DFT results

According to vdW-DF-C09, ordered Ba$_{0.5}$Sr$_{0.5}$FBr (space group #166) (on the lattice of BaSrF2Cl2) has a theoretical VBM–CBM gap of 3.41 eV.

At the r2SCAN0 level, CuAu-type Ga$_{0.5}$In$_{0.5}$As (at 1.5 GPa) shows a theoretical VBM–CBM gap of 1.71 eV. When Ga0.5In0.5As (alloy) is measured, the band gap is 0.8 eV (polycrystal, 100 K, direct, n = 5e16 to 2.5e18 cm-3, photoconductivity).

At the DFT (PBE) level, Na$_6$NAs (space group #187) shows a theoretical VBM–CBM gap of 0.00 eV.

At the B3LYP level, MgBe$_3$S$_2$Te$_2$ (space group #160) shows a theoretical VBM–CBM gap of 3.09 eV.

At the rSCAN level, ordered Sc$_{0.8}$Al$_{0.2}$N (space group #166) shows a theoretical VBM–CBM gap of 0.50 eV.

According to GW (G₀W₀@PBE), zirconium orthosilicate (ZrSiO$_4$) (space group #65) has a theoretical VBM–CBM gap of 3.10 eV. In the lab, ZrSiO4 (amorphous) shows a band gap of 6.0 eV.

At the HSE06@PBE level, PbAg$_4$SrO$_4$ (space group #5) shows a theoretical VBM–CBM gap of 2.92 eV.

At the DFT-LDA level, ordered Zn$_{0.25}$Hg$_{0.75}$Te (space group #215) shows a theoretical VBM–CBM gap of 0.00 eV.

At the DFT (PBE) level, CdCa$_2$GeO$_5$ (space group #25) shows a theoretical VBM–CBM gap of 1.83 eV.

According to PBEsol+D3(BJ)+SOC, silver(I) selenide (Ag$_2$Se) (space group #225) has a theoretical VBM–CBM gap of 0.00 eV. When Ag2Se (phase not stated) is measured, the band gap is 0.15 eV (298 K, direct).

At the optB88-vdW level, Ti2WSi2Ge4 (space group C2) (+2.4% uniaxial strain along [010]) shows a theoretical VBM–CBM gap of 0.00 eV.

At the HSE06 hybrid DFT level, HfZr$_2$SiO$_8$ (space group #119) shows a theoretical VBM–CBM gap of 5.83 eV.

At the PBE+D3(BJ) level, 2H-lead diiodide (-3.6% biaxial strain in the (0001) plane, other dimensions held) shows a theoretical VBM–CBM gap of 2.11 eV. In experiments on unstrained PbI2 (P-3m1), the band gap is 2.3 eV.

According to DFT-LDA, ordered W$_{0.5}$Mo$_{0.5}$SeTe (space group #6) (+1% uniaxial strain along [100]) has a theoretical VBM–CBM gap of 0.00 eV.

At the PBE+rVV10L level, Mo$_3$TiSe$_4$Te$_4$ (space group #156) (+2% biaxial strain in the (0001) plane, other dimensions held) shows a theoretical VBM–CBM gap of 0.00 eV.

According to PBE+D3, Zn$_2$PBr (space group #160) has a theoretical VBM–CBM gap of 0.00 eV.

According to HSE06@PBE, SnGeSiN$_4$ (space group #6) (+2% biaxial strain in the (001) plane) has a theoretical VBM–CBM gap of 2.68 eV.

At the HSE06 hybrid DFT level, an isolated sheet of SnSSe shows a theoretical VBM–CBM gap of 1.67 eV.

At the r2SCAN meta-GGA level, Na6ZnSn2 (space group C2/m) (-2.4% biaxial strain in the (010) plane, other dimensions held) (remark: doubtful: the gap is so narrow that the bands may be crossed or inverted) shows a theoretical VBM–CBM gap of 0.08 eV.

At the DFT (PBE) level, SnHfCa$_2$O$_6$ (space group #38) shows a theoretical VBM–CBM gap of 2.90 eV.

According to DFT (PBE), Sn$_3$Zn$_3$Pt$_4$ (space group #10) (on the lattice of Pt4Zn3Ge3) has a theoretical VBM–CBM gap of 0.00 eV.

At the RPBE level, CdZn$_2$Ca$_3$S$_3$Se$_3$ (space group #157) shows a theoretical VBM–CBM gap of 1.72 eV.

At the HSE06 hybrid DFT level, lead indium niobate (Pb$_2$InNbO$_6$) (space group #38) (+2% biaxial strain in the (100) plane, other dimensions held) shows a theoretical VBM–CBM gap of 3.73 eV.

At the DFT (PBE) level, GaAlNAs (space group #156) shows a theoretical VBM–CBM gap of 0.00 eV.